r2SCAN run on CrW3V2 (Cmmm) finished: formation energy = 0.0 eV/atom
r2SCAN run on Au6AgHf (C2/m) finished: formation energy = -0.3 eV/atom